DFT results

| formula | space group | system | functional | remark | result |
|---|---|---|---|---|---|
| monoclinic hafnium oxide | - | defect pair of Hf-site La and an O monovacancy, O site, CN = 3 (Hf), d_avg = 2.08 Å, M = 0 μB (q = +1), 1 μB (q = 0) | HISS | the host also self-traps holes; such barriers missed their lab check, and real ones can be far lower | activation barrier for capture of a hole at charge 0, Marcus model 1.95 eV |
| diamond cubic Si | Fd-3m | Te on Si's site, net spin 0 μB at charge +2 and 1 μB at charge +1 | DFT-HSE06 | such barriers missed their lab check, and real ones can be far lower | Marcus electron-capture barrier, q = +2 1.34 eV |